We ran PBEsol on P at the Σ11 (113)[1-10] symmetric tilt grain boundary in fcc Rh (one solute atom per 0.84 nm²) (remark: only its sign in r2SCAN was checked against measurements) and found that its free-surface minus interface segregation energy per solute atom (Rice-Wang, negative = embrittling), with the most stable site on either fracture surface is -1.84 eV.
When the band of the bend of SiH bonded to two Cl and Si (the lower in wavenumber of 2 such; one mode per cell) at the reacting site after the step SiH2Cl2(g) → SiHCl2* + H* (at two bonded surface atoms (bare Si and bare Si)) on otherwise H-covered Si(110) (1.3 nm² cell) is calculated with PBEsol (remark: not checked against measurements; the product may have lower forms; rough, from few k-points), the IR intensity per cell summed over both in-plane directions is 92 km/mol.
When the band of the rock of CH3 bonded to Si (the 3rd highest in wavenumber of 3 such; 2 modes per cell) at the reacting site after the step N-H* + SiMe3Cl → N-SiMe2Cl* + CH4 on β-Si3N4(0001) with 6.0 NH2 and 6.0 NH per nm² (1.5 nm² cell) is calculated with PBEsol (remark: not checked against measurements; the product may have lower forms; rough, from few k-points), the IR intensity per cell summed over both in-plane directions is 120 km/mol.
We ran rev-vdW-DF2 on H2 on Mo(110) with 1.8 preadsorbed CH2CHCH2 per nm² (slab area 1.12 × 10⁻¹⁴ cm² per cell) and found that its Bader charge on the adsorbate (net) is -0.17 e, its work function shift upon adsorption is -0.09 eV and its top harmonic vibrational frequency of the adsorbed species is 2523 cm⁻¹.
We ran one-shot HSE06 on r²SCAN+rVV10 orbitals and geometries on a free-standing (101) film of 5 cation layers cut from tetragonal (P42/nmc) ZrO2 (indexed on a 3.6 × 3.6 × 5.2 Å cell, with 2 × (O replaced by NH) on each face per 45 Å² cell) (remark: this method missed its lab check; sensitive to the arrangement of H; the k-mesh can miss a band edge) and found that its ionization energy from the bulk VBM averaged over both surfaces is 7.40 eV.
When the reaction AlH2(acac)* → AlH(acac)* + H* on Al/Co-terminated CoAl(110) (acac: acetylacetonate) is calculated with r²SCAN+rVV10//rev-vdW-DF2 (remark: the same calculation in rev-vdW-DF2 missed its lab check; the slab's lower magnetic state isn't used), the reaction barrier measured from the adsorbed reactant is 0.04 eV and the transition-state energy relative to the gas-phase reactant is -3.99 eV.
We ran transition-state theory on optB88-vdW//r²SCAN+rVV10 on the reaction O-[C5H15N2Si]* + Hf(NMe2)4 → O-Hf(NMe2)3* + [C5H15N2Si]NMe2 (Hf(NMe2)4 = tetrakis(dimethylamido)hafnium) at a full inhibitor layer of tris(dimethylamino)(methyl)silane (bound by SiMe(NMe2)3 + H* → SiC5H15N2* + C2H7N; 1.4 per nm²), less one molecule per cell, on amorphous SiO2 surface with an OH density of 4.1 nm⁻² (supercell area 1.45 nm², p_gas = 10 Pa) (remark: not checked against measurements; one patch of a glass that a learned potential made; the slab has a lower form; with estimated vibrations) and found that its log10 of the rate constant from the adsorbed state in s⁻¹ at 250 °C is -10.1.
When H_i near the a-HfO2/a-InGa3Zn2O8 interface (0.9 Å deep in the amorphous InGa3Zn2O8 measured from interface #1, number of O bonds 1 for charge +1 e and 1 for charge -1 e) is calculated with HSE06 (remark: one site in one model; a metastable level; the glass itself may hold the carrier; includes a wider rearrangement of the stack; the H stays a proton, with its electrons on the stack's own atoms; this method missed its lab check; includes rebonding), the E − E_V of amorphous InGa3Zn2O8 for the vertical -1 → 0 transition is 1.48 eV, the energy gained by relaxing the defect in charge state 0 from the geometry of charge state -1 is 1.31 eV and the mass-weighted atomic displacement on charge capture or emission, ΔQ (0/-1) is 7.1 amu^½ Å.
When interstitial P (P_i) in zinc blende SiGe in No. 216 (ordered alloy, lowest-energy configuration along the migration path) is calculated with HSE06 (remark: a rival form or path lies close; not checked against measurements), the lowest principal value of the elastic dipole tensor for q = -1, E_F = E_VBM (positive = expansive) is 3.0 eV, the middle of the three eigenvalues of the elastic dipole P, charge state q = -1, Fermi level pinned at the VBM, P > 0 for expansion is 5.7 eV and the highest principal component of the elastic dipole tensor, P_max (charge state -1, Fermi level at the valence band maximum, positive for expansion of the host) is 21.2 eV.
We ran PBEsol on r²SCAN geometries on antimony on a silicon site at an antiphase domain boundary lying on (110) in silicon carbide (SiC) in No. 216 (translated along the interface relative to the ideal geometry, total charge +1) (remark: not checked against measurements; the reference site may not be converged) and found that its segregation energy at the site closest to the fault plane (negative = bound) is -0.563 eV.
We ran r2SCAN on an added fluorine atom in amorphous Ta4N5 (in one cell, at the highest saddle of the easiest endless path, with nearby atoms Ta 2.18, Ta 2.21, N 2.29, N 2.42, N 2.43 Å away) (remark: a learned potential made the glass) and found that its F Bader charge is -0.78 e, its approximate partial volume of F is 3.3 Å3 and its Δr_max over all host atoms (found for N) is 0.85 Å.
When Mn on Ga's site in InGaZnO4 in P2/m (Ga and Zn ordered in rows, charge +1, spin 3/2, about Cs symmetry, nucleus: Ga with 4 O at 1.88 to 1.90 Å, 3.15 Å from the atom with the most spin) is calculated with HSE06 (remark: the isotropic part lacks core polarization), the ⁶⁹Ga A-tensor eigenvalue of least magnitude is 11.7 MHz, the ⁶⁹Ga principal hyperfine coupling constant (second largest in magnitude) is 12.0 MHz and the largest-magnitude principal value of the ⁶⁹Ga hyperfine tensor is 15.2 MHz.
We ran optB88-vdW//rev-vdW-DF2 on the reaction (Cp)* → CHCHCHCHCH* on Si-terminated MnP-type RhSi(011) (axes b < a < c) (remark: the same calculation in rev-vdW-DF2 missed its lab check) and found that its reaction barrier measured from the adsorbed reactant is 1.81 eV.
When MoCl5 adsorbed on amorphous HfO2 with 6.7 OH per nm² (coverage 0.84 per nm², intact) is calculated with HSE06-D3//r²SCAN+rVV10 (remark: not checked against measurements; one small patch, and a learned potential made the glass; a bond of the surface opens), the E_ads (negative for stable adsorption) is -3.06 eV.
When Mg_i in amorphous MgSiO3 (ensemble mean over amorphous models, lowest-energy site in each) is calculated with DD-PBE0 on r²SCAN geometries (remark: not checked against measurements; a learned potential made the glass; a charge between them is left out, as it didn't stay on the guest), the (2+/0) defect level above the top of the valence band is 5.39 eV.
When AlCl4 adsorbed on Al-terminated Al3Ta(110) is calculated with rev-vdW-DF2, the shortest adsorbate-to-substrate Al–Ta bond distance is 2.76 Å, the nearest-neighbour distance from adsorbate Al to surface Al is 2.96 Å, the shortest adsorbate-to-substrate Cl–Al bond distance is 2.35 Å and the max. Al-Cl bond length (adsorbate) is 2.43 Å.